We ran PBE on the CsCl-type MgY(110) surface (8.1 Å thin film) and found that its N(E) within ~0.2 eV of E_F is 1.267 states/eV per atom.
When the orthorhombic TiNiGe(001) surface (No. 62) (7.1 Å thin film) is calculated with PBEsol, the electron work function is 4.04 eV.
We ran PBE on the rhombohedral InAlS3(11-20) surface (No. 161) (6.4 Å thin film) and found that its ionization potential is 6.14 eV.
When a neutral missing O atom (next to 1 Al and 1 Ga) in rhombohedral In2GaAlO6 (No. 146) (40-atom supercell, elemental reference states) is calculated with SevenNet-0 (machine-learned potential), the formation enthalpy is 4.62 eV.
When a neutral Mn antisite on the Co site in LiMgPdSn-type MnFeCoSi (32 atoms per supercell) is calculated with LDA, the mean outward NN displacement Δr around the defect is 0.004 angstrom and the maximum atomic displacement in the host lattice is 0.018 angstrom.
When substitutional Ti on the Sc site (site 1 of 2) in hexagonal ScAuSi (No. 187) (12.5% Ti-doped) is calculated with r2SCAN, the lattice constant a is 4.210 angstrom, the c is 6.834 angstrom, the average bond length at the dopant site (14 nearest neighbors) is 3.027 angstrom and the ΔV_atom/V_atom is -1.066 %.
We ran LDA on the (10-10) surface of SiC (P63/mmc) (9.9 Å film) and found that its surface energy is 3.65 J/m2. Measurements on SiC (phase not stated) find a mean surface energy of 2.8 J/m² (ceramic).
When orthorhombic AuAg9InBi (No. 38) is calculated with PET-MAD-S 1.6 (machine-learned potential), the Θ_D (elastic) is 171.1 K.
We ran PET-MAD-S 1.6 (machine-learned potential) on the tetragonal Pd4Se(001) surface (No. 114) (11.3 Å thin film) and found that its surface energy is 1.31 J/m2.
We ran PBE on the orthorhombic nickel germanide(010) surface (5.2 Å thin film) and found that its surface energy is 1.38 J/m2.
When the (100) surface of Mn2Fe2Co (C2/m) (11.5 Å film) is calculated with PBEsol, the electron work function is 4.16 eV.
We ran PBEsol on a neutral missing In atom in hexagonal Zr4InAlN2 (No. 187) (-2% biaxial (0001) strain, 32-atom supercell, elemental reference states) and found that its formation enthalpy is 2.78 eV.
When Ti2Si3C5 (P3m1) is calculated with SevenNet-0 (machine-learned potential), the modulus of rigidity (Hill average) is 51.94 GPa, the VRH-averaged elastic modulus E is 144.0 GPa, the elastic constant C11 is 317.8 GPa, the elastic constant C12 is 155.0 GPa, the elastic constant C13 is 143.9 GPa and the elastic constant C33 is 377.9 GPa.
When the (100) surface of MoWSi4 (Cmmm) (6.8 Å film) is calculated with LDA, the N(E) within ~0.2 eV of E_F is 0.645 states/eV per atom.
When the hexagonal InCu2Sb(11-20) surface (No. 187) (6.3 Å thin film) is calculated with PBE, the average nearest-neighbour interatomic distance is 2.587 angstrom, the geometric slab thickness excluding atomic radii is 4.421 angstrom and the shortest nearest-neighbor distance is 2.439 angstrom.
We ran HSE06@PBE on a free-standing 2D crystal of monoclinic HfSSe (No. 8) (2 monolayers) and found that its calculated bandgap is 1.40 eV.
When a sheet of Ga2TeSe (R3m) (3 layers) is calculated with HSE06 (remark: doubtful), the ionization potential is 4.80 eV.
When substitutional Al on the Sn site (9-fold site) in tetragonal NaSn5 (No. 113) (1/20 substitution) is calculated with AM05, the N(E) within ~0.4 eV of E_F is 0.215 states/eV per atom.
When the (11-20) surface of Cd2Be2S3Te (P3m1) (9.8 Å film) is calculated with PBE, the surface energy is -0.22 J/m2.
We ran MACE-MPA-0 (machine-learned potential) on a neutral Al antisite on the Cu site (12-fold site) in monoclinic AlCu (No. 11) (32-atom supercell, Cu-rich conditions) and found that its formation enthalpy is 0.66 eV.
We ran WC on tetragonal hafnium silicon telluride (HfSiTe) (No. 129) and found that its N(E) within ~0.2 eV of E_F is 0.244 states/eV per atom.
When the hexagonal TaAl(11-20) surface (No. 187) (5.9 Å thin film) is calculated with PBE, the calculated bandgap is 0.00 eV. When bulk TaAl (phase not stated) is measured, the band gap is 0 eV (metallic, no gap).
When N substituting for O (site 4 of 5) in MgZn4O5 (R3m) (20% N) is calculated with r2SCAN, the total magnetization of the cell is 0.992 Bohr magnetons and the largest single-site spin moment (m_max) is 0.659 Bohr magnetons.
When a neutral missing O atom (next to 3 Cd and 1 Mg) in monoclinic MgCd2ZnO4 (No. 6) (32-atom supercell, elemental reference states) is calculated with SevenNet-0 (machine-learned potential), the formation enthalpy is 3.25 eV.
We ran PBE on Sr substituting for Cs in CsCdF3 (R-3m) (under +3% of biaxial strain in the (111) plane (on the ordered crystal's own axes), 1 in 8) (remark: doubtful: the moment doesn't fit the electron count, so bands are partly filled on this k-mesh) and found that its total magnetization of the cell is 0.594 Bohr magnetons and its largest single-site spin moment (m_max) is 0.029 Bohr magnetons.
When FeCo2O4 spinel is calculated with PBE, the magnetic moment is 0.57 μB per atom. As measured, FeCo2O4 (Fd-3m) has a saturation moment per atom of 0.143 μB (spinel).
We ran PBEsol on the orthorhombic MoCo2B4(001) surface (No. 71) (6.2 Å thin film) and found that its average nearest-neighbour interatomic distance is 1.924 angstrom, its geometric slab thickness excluding atomic radii is 4.431 angstrom and its shortest nearest-neighbor distance is 1.794 angstrom.
When tetragonal BaCaMo2O8 (No. 82) is calculated with PBEsol, the density is 4.706 g cm⁻³, the average nearest-neighbour interatomic distance is 1.909 angstrom, the lattice constant a is 5.415 angstrom, the c is 11.97 angstrom and the mean bond length at the Mo site for 4-fold coordination is 1.775 angstrom.
We ran SevenNet-0 (machine-learned potential) on a neutral missing Ge atom (next to 1 Ge and 3 Si) in rhombohedral ordered Si0.5Ge0.5 (No. 160) (32-atom supercell, Ge-rich conditions) and found that its formation enthalpy is 2.15 eV.
We ran PBE on the orthorhombic Cs2Rb(010) surface (No. 69) (11.3 Å thin film) (remark: doubtful: it includes the strain energy of another functional's geometry) and found that its surface energy is 0.07 J/m2.
We ran PBEsol on the orthorhombic Mg2ZnO3(010) surface (No. 71) (8.5 Å thin film) and found that its surface energy is 0.93 J/m2.
When the hexagonal ordered ZnS0.5Se0.5(10-10) surface (No. 186) (6.8 Å thin film) is calculated with PBE, the surface energy is 0.39 J/m2.